[GGA-PBEsol] LaTiP2 in R-3m: DOS near E_F (about ±0.2 eV) = 0.540 states/eV per atom, mean magnitude of the group velocity on the Fermi surface = 4.207 10⁵ m/s, Voigt–Reuss–Hill shear modulus = 58.36 GPa, VRH Young's modulus = 147.9 GPa, elastic stiffness coefficient c11 = 170.8 GPa, elastic stiffness coefficient c12 = 53.49 GPa
[HSE06 hybrid DFT] Nb3Cr2Mo4 in P-3m1 (remark: doubtful): DOS near E_F (about ±0.2 eV) = 0.554 states/eV per atom
[HSE06 hybrid DFT] tetragonal BiCu2In2Sb in P-4m2 (remark: doubtful: the k-mesh, or the interpolation on it, may be too coarse): DOS near E_F (about ±0.2 eV) = 0.381 states/eV per atom
[SCAN] Pb3HgTe4 in P4/mmm (remark: doubtful: the average over energy may be far from the value at the Fermi level itself, and can even change the other way): DOS near E_F (about ±0.2 eV) = 0.384 states/eV per atom
[GGA-PBEsol] orthorhombic CuGa2InLa in Imm2: DOS near E_F (about ±0.2 eV) = 0.286 states/eV per atom
[SCAN] orthorhombic AlO4W in Cmmm, (001) biaxial strain, ε = -0.75%: DOS near E_F (about ±0.2 eV) = 0.141 states/eV per atom
[HSE06 hybrid DFT] MnN2Se2 in P-3m1: DOS near E_F (about ±0.2 eV) = 0.124 states/eV per atom, spin polarisation near the Fermi level = 86.67 %, maximum local spin moment = 3.592 μ_B
[r2SCAN meta-GGA] monoclinic Co2Cu in P2/m: DOS near E_F (about ±0.2 eV) = 0.666 states/eV per atom, spin polarisation near the Fermi level = -61.59 %, maximum local spin moment = 1.895 μ_B
[HSE06 hybrid DFT] V6MoRu in P4/mmm: DOS near E_F (about ±0.2 eV) = 0.685 states/eV per atom
[r2SCAN meta-GGA] Pb2Cd2STe3 in C2/m: DOS near E_F (about ±0.2 eV) = 0.024 states/eV per atom
[optPBE-vdW] monoclinic Ag2CoSn4 in C2/m: DOS near E_F (about ±0.2 eV) = 0.421 states/eV per atom
[AM05] hexagonal SnYZn in P6_3/mmc, (0001) plane strained biaxially by +1%, remaining dimensions unchanged: DOS near E_F (about ±0.2 eV) = 0.481 states/eV per atom
[revTPSS] rhombohedral CN3Ti2Zr2 in R3m, +1.2% strain applied along the [0001] axis: DOS near E_F (about ±0.2 eV) = 0.347 states/eV per atom
[OFR2] hexagonal Sc6Te2Zn in P-62m: DOS near E_F (about ±0.2 eV) = 1.121 states/eV per atom
[LAK] L12 TaCo3 in Pm-3m: DOS near E_F (about ±0.2 eV) = 0.593 states/eV per atom, mean magnitude of the group velocity on the Fermi surface = 3.088 10⁵ m/s
[SG4] ZrPd3Ge2Si2 in Pm, on the lattice of ZrCo3Ge2Si2: DOS near E_F (about ±0.2 eV) = 0.310 states/eV per atom
[HSE06 hybrid DFT] tetragonal CoNi4 in I4/m, [110]–[001] shear strain: +1.5%: DOS near E_F (about ±0.2 eV) = 0.281 states/eV per atom, spin polarisation near the Fermi level = -32.04 %, maximum local spin moment = 2.134 μ_B
[GGA-PBEsol] tetragonal CuHfTi in P4/nmm, (110) biaxial strain, ε = -1.5%: DOS near E_F (about ±0.2 eV) = 0.624 states/eV per atom, strain-induced change in total energy = 4.739 meV atom⁻¹, average in-plane stress (σ_xx + σ_yy)/2 (tensile > 0) = -3.046 GPa
[DFT-LDA] monoclinic Mo5Sc in C2/m: DOS near E_F (about ±0.2 eV) = 0.700 states/eV per atom
[HSEsol] LiO2 in Fm-3m: DOS near E_F (about ±0.2 eV) = 0.528 states/eV per atom, mean magnitude of the group velocity on the Fermi surface = 8.081 10⁵ m/s, total-energy difference E − E_Pnnm = 1491 meV atom⁻¹
[DFT-LDA] Ni3Pt4Cu in P4/mmm, at 10 GPa: DOS near E_F (about ±0.2 eV) = 1.552 states/eV per atom, spin polarisation near the Fermi level = -19.11 %, maximum local spin moment = 0.466 μ_B
[HSE06 hybrid DFT] trigonal CuIn2Ni2 in P3m1: DOS near E_F (about ±0.2 eV) = 0.417 states/eV per atom, Voigt–Reuss–Hill shear modulus = 34.34 GPa, VRH Young's modulus = 93.30 GPa, elastic stiffness coefficient c11 = 165.1 GPa, elastic stiffness coefficient c12 = 95.79 GPa, elastic stiffness coefficient c13 = 67.00 GPa
[GGA-PBEsol] L12 Rh3V: DOS near E_F (about ±0.2 eV) = 0.588 states/eV per atom, mean magnitude of the group velocity on the Fermi surface = 4.902 10⁵ m/s, Voigt–Reuss–Hill shear modulus = 176.4 GPa, VRH Young's modulus = 439.5 GPa, elastic stiffness coefficient c11 = 456.7 GPa, elastic stiffness coefficient c12 = 203.1 GPa
[r2SCAN meta-GGA] cubic AgCs2F6Rb in Fm-3m, constrained to the Cs2RbCuF6 lattice (remark: doubtful: a missing or small moment may come from starting with too little spin, or none): DOS near E_F (about ±0.2 eV) = 0.917 states/eV per atom
[r2SCAN meta-GGA] tetragonal Al4CoLa2Ru3 in P-4m2: DOS near E_F (about ±0.2 eV) = 0.462 states/eV per atom, Voigt–Reuss–Hill shear modulus = 29.47 GPa, VRH Young's modulus = 80.75 GPa, elastic stiffness coefficient c11 = 170.9 GPa, elastic stiffness coefficient c12 = 101.0 GPa, elastic stiffness coefficient c13 = 61.62 GPa
[HSE06 hybrid DFT] cubic Co2FePb in Fm-3m, constrained to the FeCo2Ga lattice: DOS near E_F (about ±0.2 eV) = 0.104 states/eV per atom, spin polarisation near the Fermi level = 99.98 %, Voigt–Reuss–Hill shear modulus = 112.2 GPa, VRH Young's modulus = 301.2 GPa, elastic stiffness coefficient c11 = 413.9 GPa, elastic stiffness coefficient c12 = 270.8 GPa
[PBEsol+SOC] hexagonal MoN2Zr in P-6m2: DOS near E_F (about ±0.2 eV) = 0.451 states/eV per atom
[BEEF-vdW] tetragonal Al3Ni4Ti in I4/mmm: DOS near E_F (about ±0.2 eV) = 0.446 states/eV per atom
[DFT-LDA] Nb2TaSiGe5 in C2, +2.4% biaxial strain in the (001) plane, other dimensions held: DOS near E_F (about ±0.2 eV) = 0.393 states/eV per atom
[v2-sregTM] trigonal Ag3Au3CuIn3 in P3m1: DOS near E_F (about ±0.2 eV) = 0.350 states/eV per atom
[BLYP] tetragonal CoMo2 in I4/mcm, -0.75% strain applied along the [110] axis: DOS near E_F (about ±0.2 eV) = 1.116 states/eV per atom
[GGA-PBEsol] orthorhombic GeSiTaZr in Pmmm: DOS near E_F (about ±0.2 eV) = 0.500 states/eV per atom, mean magnitude of the group velocity on the Fermi surface = 5.920 10⁵ m/s